Simulation summary

Within GW (G0W0 from PBE), 2H-WS2 is found to have a calculated band gap of 1.47 eV. As measured, WS2 (P63/mmc) has a band gap of 1.35 eV (layer-type).

Within PW91, Mo5 Ta1 in P2/m, no. 10 is found to have a lowest optical phonon at the zone centre (negative if imaginary) of 122.4 cm⁻¹.

Ba1 Cl6 Sr2 in P-6, no. 174 (ε_biax = -4.5% in the (0001) plane, all other strains zero) was studied in BLYP, where its calculated smallest direct gap equals 4.899 eV.

Bi2 Ca2 Se5 in P-3m1, no. 164 was studied in rev-vdW-DF2, where its density equals 5.931 g/cm³, its mean distance to the nearest neighbour equals 2.912 Å, its lattice constant a equals 4.177 Å, its lattice constant c equals 16.54 Å and its mean distance from the Ca site to its 6 nearest neighbours equals 2.948 Å.

Within BLYP+D3(BJ), Ga4Se3S in R3m (+1.6% biaxial strain in the (0001) plane, other dimensions held) is found to have an energy relative to the unstrained cell of 4.763 meV/atom and a mean in-plane stress, positive in tension of 1.811 GPa.

Pt1 S4 Se2 Sn2 in P-3m1, no. 164 was studied in r2SCAN+rVV10, where its hole mass (harmonic mean over directions) equals 1.115 m_e.

Cd1 Hg1 S1 Te1 in P3m1, no. 156 (uniaxially strained by +1.5% along [11-20]) was studied in LDA, where its energy relative to the unstrained cell equals 0.733 meV/atom and its uniaxial stress, positive in tension equals 0.579 GPa.

Within HSE06@PBE, Hf1 O6 Pb2 Zr1 in P4mm, no. 99 (biaxially strained by -1.6% in the (110) plane) is found to have a calculated smallest direct gap of 3.573 eV.

Li2WO4 in Fd-3m (-1.2% biaxial strain in the (001) plane) was studied in SevenNet-l3i5 (machine-learned potential), where its energy relative to the unstrained cell equals 0.995 meV/atom and its mean in-plane stress, positive in tension equals -1.190 GPa.

Al1 Co1 Cu1 Ta1 in P4mm, no. 99 was studied in PBE, where its energy of formation equals -0.25 eV per atom.

Within PBEsol, Ca2 O4 Ru1 in Cmce, no. 64 (uniaxially strained by -1.5% along [010]) is found to have a lattice constant a of 12.48 Å, a lattice constant b of 5.157 Å, a lattice constant c of 5.285 Å, a density of 4.791 g/cm³, a mean distance to the nearest neighbour of 2.053 Å and a shortest distance from O to its first shell of neighbours of 1.911 Å.

Hf3 O8 Ti1 in Amm2, no. 38 (lattice fixed to that of Hf3ZrO8) was studied in SCAN (remark: doubtful), where its hole mass (harmonic mean over directions) equals 1.561 m_e.